First-principles data

We ran rev-vdW-DF2//r2SCAN+rVV10 on the reaction RuCp2 → C10H9Ru* + H* (by C-H scission, on the surface's metal atoms; RuCp2 = bis(cyclopentadienyl)ruthenium) at a full inhibitor layer of bis(dimethylamino)dimethylsilane (bound by SiMe2(NMe2)2 → SiC4H12N* + C2H6N*; 1.1 per nm²), less one molecule per cell, on pristine TiN(100) (simulation cell cross-section 1.78 nm²) (remark: not checked against measurements; other bonds change too) and found that its reaction energy before product desorption, relative to the separated reactants is 0.08 eV. When an O atom (bonded to 3 In; 3.08 Å from the defect) at an O vacancy (charge 0; the missing O was bonded to 3 In and 1 Zn; nearest metals In at 1.3 Å, In at 2.1 Å, Zn at 2.2 Å, In at 2.9 Å and Ga at 3.0 Å) in glassy InGaZnO₄ is calculated with DFT (r2SCAN) (remark: not checked against measurements; a learned potential made the glass; with the core hole its sign may differ), the initial-state oxygen 1s core-electron binding energy minus its mean value in the film without defects is -0.01 eV and the initial-state O 1s core-level binding energy shift relative to the same atom in the defect-free structure is 0.10 eV. We ran r2SCAN+rVV10 on the reaction Si-H + H2 → Si-H + H2 of one molecule with one Si-H bond in hydrogenated a-SiCN containing 39 atom % H (Si₃₆N₂₂C₂₈H₅₄ supercell) (attack at Si with 1 H, 1 N and 2 C nearest neighbors, breaking a typical 1.5 Å bond to H, itself attached to 1 Si) (remark: this method missed its lab check on reaction energies; the glass is a bond-switching model; an exchange, so it measures only a rearrangement of the glass) and found that its ΔG_rxn (25 °C, gas-phase byproduct, each gas at 1 bar) is 0.00 eV, its ΔG_rxn (400 °C, gas-phase byproduct, each gas at 1 bar) is 0.00 eV and its ΔG_rxn (900 °C, gas-phase byproduct, each gas at 1 bar) is 0.00 eV. When the reaction HCOOH → O2CH* + H* (by O-H scission) on bare Cu(111) (0.88 nm² cell) is calculated with r2SCAN+rVV10 (remark: this method missed its lab check on barriers), the activation energy from the adsorbed state is 0.60 eV and the ETS relative to the separated reactants is 0.00 eV. When the gas-phase DEA reaction AlF₂Cl + e⁻ → AlFCl + F⁻ is calculated with ωB97M-V//ωB97X-D3(BJ) (remark: not checked against measurements), the 0 K thermochemical threshold energy is 3.30 eV. When an isolated neutral C–Ba atom pair (lowest electronic state found, head-on collision, vs. center-of-mass energy) is calculated with scalar-relativistic PBE0 (remark: not checked against measurements), the distance of closest approach r0 at E = 1000 eV is 0.4398 Å and the distance of closest approach r0 at E = 3000 eV is 0.2794 Å. When gaseous WOBr2⁺ (doublet, cation of: dibromooxotungsten) is calculated with ωB97X-D3(BJ), the Hirshfeld charge on W is 0.84 e, the Hirshfeld charge on O is -0.17 e, the net charge on each Br atom from Hirshfeld population analysis is 0.16 e, the Hirshfeld spin population on the W atom is 0.98, the Hirshfeld spin population on the O atom is -0.02 and the Hirshfeld Nα − Nβ for each Br atom is 0.02. We ran harmonic transition-state theory on r2SCAN+rVV10//rev-vdW-DF2 on the reaction Ru(dmbd)(CO)3* → Ru(dmbd)(CO)2* + CO* on Ru(10-11) (dmbd: 2,3-dimethylbutadiene) (remark: the same calculation in rev-vdW-DF2 missed its lab check on barriers; it probably has a faster way to split) and found that its log10 k_fwd (s⁻¹) at 200 °C is 12.5, its log10 k_fwd (s⁻¹) at 300 °C is 12.5, its log10 k_fwd (s⁻¹) at 400 °C is 12.6, its log10(k_rev/s⁻¹) at 300 °C, per site at unit coverages is 7.0 and its log10 of the probability of reaction per surface impingement from the gas at 300 °C is 0.0.